interstitial O at the asymmetric 35.4° grain boundary (1 -4 1)/(-11 -4 5) (Σ27) in bcc Mo, site ranked 8 of 87 from the most stable by a learned potential, 0.79 solute atoms per nm² / r²SCAN (remark: not checked against measurements) / segregation energy, E_seg = E(segregated) − E(most stable site in bulk Mo): -2.47 eV